Calculated properties

Task: estimate the r2SCAN+rVV10 with HSE06 band edges result for cubic C(100) grown on orthorhombic CaZrO₃(010).
Answer: barrier height for holes going from the film to the substrate 2.39 eV and barrier height for electrons going from the substrate to the film 2.06 eV

Task: estimate the r2SCAN with HSE06 band edges result for lanthanum on the tungsten site in La₂WO₆ [No. 31] (at (0, 0.25, 0.52) on Wyckoff site 2a, growth optimized to form this defect) (remark: further charges may be stable).
Answer: formation energy at the VBM for charge state 0 4.20 eV, formation energy at the VBM for charge state -1 5.60 eV, formation energy at the VBM for charge state -2 7.60 eV and formation energy at the VBM for charge state -3 9.34 eV

Q: What does HSE06 give for cobalt substituting for zirconium in amorphous zirconium-oxygen (33.3 at.% Zr and 66.7 at.% O) (remark: this method missed its lab check; a learned potential made the glass)?
A: The standard deviation of the site distribution of vertical levels for the -1 to 0 transition, referenced to the valence band top is 0.15 eV, the standard deviation of the site distribution of vertical levels for the -1 to -2 transition, referenced to the valence band top is 0.23 eV, the standard deviation of the site distribution of vertical levels for the -2 to -1 transition, referenced to the valence band top is 0.17 eV and the standard deviation of the site distribution of vertical levels for the -3 to -2 transition, referenced to the valence band top is 0.27 eV.

Q: What does r2SCAN+U give for RbWO(P₂O₇) [No. 14] (evaluated at temperature T = 300 K)?
A: The median v_g of heat-carrying phonons along the κ_max direction is 1.3 km/s and the median phonon lifetime (heat-carrying modes, κ_max direction) is 2.9 ps.